DFT results

Crystal	Symmetry	Case	Theory	Remark	Result
amorphous In-Ga-Zn oxide (In:Ga:Zn = 2:3:1)	-	Ga atom (bonded to 5 O at 1.85 to 2.12 Å), defect-free, quenched sample 8	r²SCAN with semicore states	such values missed their lab check; a learned potential made the glass	⁷¹Ga C_Q -16.5 MHz
gaseous Te(NEt2)(OH)	-	name: (diethylamido)(hydroxo)tellurium	ωB97M-V//ωB97X-D3(BJ)	not checked against measurements; the ion is at best metastable	adiabatic ionization energy 7.36 eV
Si dangling bond with two Si and one O back bonds near the Si(001)/SiO2 interface	-	1.2 Å into the Si from interface 1, total charge 0, reaction: Si-H + HCl → Si-Cl + H2	r²SCAN + harmonic transition-state theory	one path at one site in one model; the reactants have a lower arrangement; only H's modes are counted; no tunnelling; not checked against measurements	forward-rate isotope ratio, H over D, at T = 125 °C 1.7; forward-rate isotope ratio, H over D, at T = 400 °C 1.5
fluorinated anatase TiO2(101), with 5.2 terminal F and 5.2 bridging F per nm²	-	Hf atom (bonded to 4 Cl, and to F of the surface) of intact adsorbed HfCl4, coverage 0.86 per nm²	r²SCAN ΔSCF on r²SCAN+rVV10 geometries	its lab check passed, but had no case like this; its calibration, in a metal, may not carry over; less sure for a transition metal in a compound	EB(Hf 4f7/2) (adsorbate-free surface E_vac = 0, calibrated to one experimental line) 22.90 eV
a-InGaZnO4 (cooling rate 3 K/ps)	-	In atom (bonded to 4 O and 1 H; to 5 O without the defect; 1.93 Å from the defect) at an O vacancy with one H 2.2 Å away (charge -1; as H on metal; the missing O was bonded to 1 In, 1 Ga and 2 Zn; the metals nearest to the vacant site are Ga at 1.7 Å, Zn at 1.8 Å, Zn at 2.3 Å, In at 2.4 Å and Zn at 2.9 Å)	r²SCAN	not checked against measurements; a learned potential made the glass; metals trap two of the electrons, and in HSE06 such forms are almost never as stable as charge +1; without the cell's charged background, about 0.2 eV higher per unit of positive charge; with the core hole its sign may differ	In 1s binding energy shift in the initial-state approximation, relative to the In mean in the pristine film 0.11 eV; In 1s BE shift (initial state only, same atom, defective minus pristine) 0.35 eV
Si(100)-(2×1), with one F on each dimer atom	-	N atom (bonded to 2 C and Sn; one of 3 alike) of intact adsorbed Sn(NMe2)4, coverage 0.85 per nm²	HSE06 ΔSCF on r²SCAN+rVV10 geometries	its lab check passed, but had no case like this; at best metastable, as a reacted form is lower	EB(N 1s) (adsorbate-free surface E_vac = 0, calibrated to one experimental line) 404.51 eV
α-aluminum(III) oxide	#167	defect pair of yttrium incorporated on the aluminum sublattice and zirconium incorporated on the aluminum sublattice, charge -1, spin 1, about C1 symmetry, nucleus: O with 2 Al at 1.73 to 1.81 Å, 1 Y at 2.10 Å and 1 Zr at 2.14 Å, 2.14 Å from the atom with the most spin	HSE06	-	local p-channel spin population (PAW-sphere projection) 0.002 electrons
rhodium aluminide	#221	tin incorporated on the rhodium sublattice	r²SCAN	-	partial charge on tin from Bader analysis -0.70 e; atomic magnetic moment of tin 0 μ_B; defect relaxation volume 12.0 Å³; shortest Sn-Al interatomic distance 2.72 Å; shortest Sn-Rh interatomic distance 2.96 Å